Computed values

compound & symmetry & system & functional & remark & change in harmonic wavenumber when the defect's boron-11 atom is replaced by boron-10 [cm^-1] \\
\hline
wurtzite GaN & P6$_{3}$mc, no. 186 & complex of B incorporated on the Ga sublattice and Ca incorporated on the Ga sublattice, charge -1, Cs symmetry, local vibrational mode: the 3rd highest of 8 found about its light atoms, mostly of atoms other than the defect's B & r2SCAN & the structure may be metastable in r2SCAN & 2.3 \\